First-principles data

When Ag$_3$Hf$_2$Pd (P4mm) is calculated with PET-OMAD-S (machine-learned potential), the heat of formation is -0.28 eV/atom.

We ran CAM-B3LYP on Cd$_6$S$_3$SeTe$_2$ (C2) (+3.6% [100]/[010] shear strain) and found that its calculated band gap E$_g$ is 4.06 eV.